compound & space group & system & functional & remark & result \\
\hline
sphalerite-type AlN with Be and Ti occupying 12.5% and 12.5% of the cation sublattice, respectively & - & σ = 0, single SQS configuration, Al$_{36}$Be$_6$Ti$_6$N$_{48}$ & r²SCAN+rVV10 & - & average Bader charge of Al 2.49 e; average Bader charge of Ti 2.02 e; average Bader charge of Be 1.73 e; average Bader charge of N -2.34 e \\
hexagonal Ti$_5$Si$_3$ & P6$_3$/mcm, no. 193 & argon trapped by the titanium vacancy, lowest of the inequivalent Ti sites, Ar with 5 Ti and 3 Si neighbours, vacancy formation included, Ar referenced to Ar gas, removed Ti to the pure element & PBEsol on rescaled r²SCAN geometries & not checked against measurements & heat of solution without zero-point correction 6.64 eV; solution energy including r2SCAN zero-point energy 6.67 eV \\
single quintuple layer of Ga$_2$Se$_2$Te in the α-In$_2$Se$_3$ type with Se-Ga-Se-Ga-Te atomic sheets from the bottom & - & polar AbBaC stacking held at the lattice of the polar form, whose tetrahedral metal is at the bottom & r²SCAN+rVV10 & not checked against measurements; the gap closes away from the polar form, so it's sensitive to the k-mesh & energy relative to the polar phase 12.21 meV per 5-atom cell \\
gas-phase dissociation V(OH)(OEt)3 → V(OH)(OEt)2 + OEt & - & - & ωB97M-V//ωB97X-D3(BJ) & not checked against measurements; a structure keeps a stray imaginary mode & 0 K bond dissociation energy 3.30 eV \\
amorphous Ga-Zn oxide (Ga:Zn = 1:1) & - & Ga atom (bonded to 5 O; 3.92 Å from the defect) at interstitial H (charge +1; as a hydroxyl; nearest metals Zn at 2.3 Å, Zn at 2.4 Å, Zn at 2.4 Å, Zn at 2.6 Å and Ga at 3.6 Å) & r2SCAN meta-GGA & such values missed their lab check; a learned potential made the glass & quadrupole interaction constant C_Q of the ⁷¹Ga nucleus -17.1 MHz; asymmetry η$_Q$ of the quadrupole coupling tensor 0.49 \\
O$_3$ on Rh(111) + 2.5 Me-amd/nm² precoverage & - & 1.57 nm² cell, Me-amd: N,N'-dimethylacetamidinate & rev-vdW-DF2 & this method missed its lab check on clean surfaces; includes a transfer of charge that depends on the cell, and is probably overstated; an adsorbed state may be short-lived; only a state on top of the layer, and a chemisorbed one may have been missed; it may split as it lands & energy of adsorption (negative = exothermic) -1.27 eV \\
H-covered AlN(0001)-2×2 with N adatoms & - & neutral Sb atom on N's site, cell area 1.00 nm² & r²SCAN+rVV10 & includes a rearrangement of the surface; charges from the smooth valence density & Bader charge of the Sb atom (in an adatom's place) -0.99 e; Bader charge of the Sb atom (in the second atomic layer) -1.80 e; Bader charge of the Sb atom (in the fourth atomic layer) -2.07 e \\
the reaction Co(tmeda)Cl2* → Co(CH3N(CH2)CH2CH2N(CH3)CH3)Cl2* + H* on Si-terminated CoSi2(111) precovered with 8.1 H per nm² & - & 1.49 nm² cell, tmeda: tetramethylethylenediamine & harmonic transition-state theory on rev-vdW-DF2 & this method missed its lab check on clean surfaces' barriers; the layer has a lower arrangement that the search missed; the barrier may be far too high, as the path may not begin at the reactant's lowest pose; may be too fast, as any rise to the separated fragments isn't counted & log10 γ (reaction probability per gas-phase collision with the surface, no blocking by the layer, 300 °C) -4.1 \\
one Y atom adsorbed on the (0001) face of Ru whose fcc hollows are saturated with H & - & - & RPBE & the same calculation in r2SCAN+rVV10 missed its lab check on metal adatoms; the adatom is metastable, as it's lower once it enters or rearranges the surface & adatom adsorption energy, E$_{ads}$ = E(slab+atom) − E(slab) − E(atom) -4.119 eV \\
cubic GaAs & F-43m, no. 216 & H interstitial at the perfect screw (0°) dislocation, Burgers vector 1/2⟨110⟩, line along ⟨110⟩, core structure: glide set, reconstructed with a double period, one defect per 16.0 Å of line & r2SCAN meta-GGA & this method missed its lab check in Si & defect–dislocation interaction energy, attraction counted as positive, Fermi energy 0.14 eV above the valence band edge 1.35 eV; defect–dislocation interaction energy, attraction counted as positive, Fermi energy 0.79 eV above the valence band edge 1.56 eV \\
F/AlN(0001) at θ = 0.75 F per surface Al & - & F atom (bonded to W; F-W 1.80 Å; one of 3 alike) of intact adsorbed WF6, coverage 1.00 × 10¹⁴ cm⁻² & r²SCAN on r²SCAN+rVV10 geometries & the slab has an unscreened polarization field; a bond of the surface opens; less sure, as electrons probably drifted into a level that the hole pulls down & net Bader charge of the core-ionized fluorine atom, core-hole charge included 0.09 e; adsorbate Bader electron gain in the core-hole state (overstates charge transfer) 0.20 \\
interstitial H at the coincidence interface of Al-terminated θ-CuAl2(001) with N-terminated WC-type TaN(0001) & - & one solute atom per 1.08 nm², matched at 3:15 surface cells, rotated by 15°, TaN strained by 0.1% and -3.7% & GGA-PBEsol & the same calculation in r2SCAN missed its lab check; an idealized interface, with no sites tried inside the TaN; the fracture surfaces are metastable; the conductor would break within itself first & free-surface minus interface segregation energy per solute atom (Rice-Wang, negative = embrittling), with the solute on the TaN fracture surface -1.15 eV \\
In-Ga-O in the amorphous phase (In:Ga at. ratio 1:5) & - & Ga atom (bonded to 4 O at 1.81 to 1.88 Å) (the lower in coupling of 2 such), defect-free, melt-quenched sample 8 & r2SCAN meta-GGA & such values missed their lab check; a learned potential made the glass & quadrupole interaction constant C_Q of the ⁷¹Ga nucleus 13.4 MHz; asymmetry η$_Q$ of the quadrupole coupling tensor 0.10 \\
the product complex of the gas-phase protolysis NiCp(NO) + HCl → NiCl(NO) + CpH & - & singlet & PW6B95-D3(BJ)//ωB97X-D3(BJ) & not checked against measurements; spin-contaminated & H(298 K) − ΣH(free reactants, 298 K) 0.1 kJ mol⁻¹ \\
diffusion of the pair of substitutional Cu and a vacancy on Ta sites along the (10-12) twin boundary in WC-type TaN & - & - & r2SCAN meta-GGA & not checked against measurements; the defect probably lies lower away from the boundary; not relaxed in its magnetic state & lowest-direction migration energy relative to bulk 0.60 eV; migration barrier in the easiest direction minus the bulk's, plus the segregation energy -0.80 eV \\
gaseous In2(C12H26N2O2)2(Me)2 (C12H26N2O2 has SMILES CN(C)CCN(CC(C)(C)[O-])CC(C)(C)[O-]) & - & from a hypothetical P21/c polymorph, 2 formula units per primitive cell, isotypic with the Al analogue & rev-vdW-DF2 & - & μ 0.77 D; average length of the In–O bonds 2.152 Å; average length of the In–C bonds 2.166 Å; average length of the In–N bonds 2.503 Å \\
reaction Ti(CH$_3$)Cl$_3$* → TiCl$_3$* + CH$_3$* on Al-terminated Al$_3$Ti(110) precovered with 3.6 CH$_3$CH(CH$_2$)CH$_3$ per nm² & - & supercell area of 1.4 nm² & optB88-vdW//rev-vdW-DF2 & the same calculation in rev-vdW-DF2 missed its lab check on clean surfaces' barriers; the barrier may be too high, as the path starts above the reactants' lowest state; the layer rearranges into a higher form than its reference, and a lower one may exist; a lower path may have been missed; DFT didn't follow the whole path & transition-state energy relative to the adsorbed reactant 1.17 eV; apparent activation energy relative to the gas-phase reactant 0.40 eV \\
bare TiN(100) & - & Cl atom (in ClGa; bonded to Ga, and to Ti of the surface) of reacted GaCl3 (split into ClGa (on Ti) and 2 × Cl (on Ti)), coverage 0.86 per nm² & r²SCAN ΔSCF on r²SCAN+rVV10 geometries & its lab check passed, but had no case like this; other products may be lower & Cl 2p3/2 core-level binding energy (CLBE, Fermi-level reference, aligned to one measured peak) 198.64 eV \\
Ge dangling bond (backed by two Ge and one Si) with added SH near the interface of SiO2 on relaxed Si0.25Ge0.75(001) & - & within Si$_{0.25}$Ge$_{0.75}$, 0.5 Å from interface no. 2 & r2SCAN meta-GGA & one site in one model; one charge is only metastable; a lower structure may be missing; the passivant also bonds to other atoms; its rebonding leaves an atom further out short of a bond; its depth differs with its charge; the same calculation in HSE06 missed its lab check & (+2/+1) charge transition level above the VBM of Si$_{0.25}$Ge$_{0.75}$ -0.38 eV; (+1/0) charge transition level above the VBM of Si$_{0.25}$Ge$_{0.75}$ -1.36 eV \\
α-cristobalite SiO2(101) with 4.9 OCH3 per nm² & - & etch step (*O)3Si(OCH3) + HF(g) + HF(g) → (*O)2SiF(OCH3) + *OH + HF(g) (HF breaking the Si-O back bond, with a second HF as the proton's relay), 1.63 nm² cell & transition-state theory on HSE06-D3(BJ)//r²SCAN+rVV10 & r2SCAN+rVV10 missed its lab check on barriers; the products lie above the transition state & log10(k/s⁻¹) for barrier crossing from the adsorbed state at 25 °C -10.2; log10(k/s⁻¹) for barrier crossing from the adsorbed state at 250 °C -1.2; log10(k/s⁻¹) for barrier crossing from the adsorbed state at 600 °C 3.5 \\
reaction of In(OH)$_2$(H$_2$O)-OZn(OH)(H$_2$O)$_2$ with H$_3$PO$_4$ in water breaking the In-O bond (cluster model of an In, Ga, Zn or Sn oxide such as IGZO or ITO) & - & with 3 extra explicit water molecules and 1 M etchant, route where the new group first attaches to the metal & PBE0-D3(BJ)/SMD//B3LYP-D4 & this method missed its lab check; the change with temperature is unreliable; the metal has fewer neighbors than in many solids, so may react far more easily than its film; the metal may hold too few waters; ωB97M-V's barriers on metals are below measured ones; forms with a further bridge, which can be much lower, were left out & common logarithm of the transition-state theory (TST) rate per bond per second in 1 molar etchant at 80 °C 8.6; common logarithm of the transition-state theory (TST) rate per bond per second in 1 molar etchant at 160 °C 9.4 \\
Ag at the Σ3 (112) symmetric tilt boundary with a [1-10] tilt axis in fcc iridium & - & replacing Ir, 5.52 solute atoms per nm² & r²SCAN + Landauer transport & this method missed its lab check on pure metals' clean boundaries; may not be converged & solute-induced increase in specific grain boundary resistance 0.213 fΩ m²; specific resistance 0.788 fΩ m²; mean electron reflectance 61.2 %; area-normalized Landauer conductance 0.7765 ×10¹⁵ S/m² \\
H-terminated Si(110) (one H per top-layer Si atom) & - & reacted ClF3 (split into Cl (on Si) and 3 × F (on Si)), coverage 0.80 × 10¹⁴ cm⁻² & r²SCAN on r²SCAN+rVV10 geometries & other products may be lower & vacuum level (VL) shift due to the adsorbate, referenced to the adsorbate-free surface 0.57 eV \\
clean hexagonal La$_2$O$_3$(0001) surface & - & reaction La* + SiF4(g) → [1 Si in La's place, with 1 F adsorbed]* + LaF3(g) at a top La atom (originally bonded to 6 O), 1.20 nm² supercell & RPBE//r²SCAN+rVV10 & not checked against measurements & reaction energy of the conversion 0.01 eV \\